## PdCaAs (P6̄m2)
AM05 results
density of states N(E) averaged over approximately EF ± 0.2 eV: 0.425 states/eV per atom
Fermi-surface average of vF: 6.416 10⁵ m/s

## Al3Mo2Cu (P4/mmm), +1% biaxial strain in the (001) plane
HSE06 hybrid DFT results
density of states N(E) averaged over approximately EF ± 0.2 eV: 0.403 states/eV per atom
strain energy per atom: 2.710 meV/atom
mean in-plane stress σ∥ (positive = tensile): 2.813 GPa

## Cu₂MnTeO₆ (R3)
PBEsol+SOC results
density of states N(E) averaged over approximately EF ± 0.2 eV: 0.542 states/eV per atom
largest on-site spin moment: 2.995 Bohr magnetons
maximum absolute site-resolved orbital moment m_orb: 0.059 Bohr magnetons

## Rh₂Cu₂WTa (Imm2)
r2SCAN+SOC results
density of states N(E) averaged over approximately EF ± 0.2 eV: 0.902 states/eV per atom

## RuCoAs (F4̄3m)
MS-B86bl results
density of states N(E) averaged over approximately EF ± 0.2 eV: 1.246 states/eV per atom
Fermi-surface average of vF: 3.575 10⁵ m/s
largest on-site spin moment: 0.001 Bohr magnetons

## La₅As₄Bi (I4/mmm), -2% uniaxial strain parallel to [110]
AM05 results
density of states N(E) averaged over approximately EF ± 0.2 eV: 0.104 states/eV per atom

## InRh₂V₂ (I4/mmm), keeping the Ta₂Rh₂In lattice
HSE12s results
density of states N(E) averaged over approximately EF ± 0.2 eV: 0.623 states/eV per atom

## Hg₅Cu₄Mn (P4/mmm)
GGA-PBEsol results
density of states N(E) averaged over approximately EF ± 0.2 eV: 0.374 states/eV per atom
largest on-site spin moment: 3.665 Bohr magnetons
orbital moment of the most magnetic element: -0.016 Bohr magnetons

## B20 SnRh
r2SCAN meta-GGA results
density of states N(E) averaged over approximately EF ± 0.2 eV: 0.273 states/eV per atom

## Al₄Co₅Ti (P4/mmm), uniaxial [110] strain of +3%, laterally clamped
GGA-PBEsol results
density of states N(E) averaged over approximately EF ± 0.2 eV: 0.517 states/eV per atom
spin polarization ratio near the Fermi energy: 9.74 %
largest on-site spin moment: 0.304 Bohr magnetons
strain energy per atom: 10.22 meV/atom
σ (uniaxial, tension positive): 9.742 GPa

## TlAlPAs (I41md)
DFT-LDA results
density of states N(E) averaged over approximately EF ± 0.2 eV: 0.412 states/eV per atom

## Ag₅MgSr (I4̄m2), under biaxial strain of -1% in the (001) plane
r2SCAN-L results
density of states N(E) averaged over approximately EF ± 0.2 eV: 0.388 states/eV per atom